With HISS, we obtain for C on O's site with added H near the interface of amorphous HfO2 on amorphous InGaZn4O7 (0.2 Å into the amorphous HfO2 from interface 1) (remark: one site in one model; one charge is only metastable; the glass itself may hold the carrier; the passivant doesn't stay bonded at the defect; includes a wider rearrangement of the stack; the same calculation in HSE06 missed its lab check) a (+5/+4) charge transition level above the a-InGaZn4O7 VBM of 4.33 eV, a (+5/+1) charge transition level above the a-InGaZn4O7 VBM of 3.59 eV and a (+3/+2) charge transition level above the a-InGaZn4O7 VBM of 3.95 eV.